a 6-atom Fe cluster on bare TaC(100), lowest flat-lying form
functional: r2SCAN+rVV10
min. d(Fe–Fe), intracluster: 2.37 Å
distance to the nearest surface C atom: 1.90 Å
sum of the Bader charges of the cluster atoms: 0.78 e
cluster net spin magnetic moment from Hirshfeld analysis: 17.2 μ_B
adhesion energy from a single-point free-cluster reference at the supported geometry (positive if bound): 13.95 eV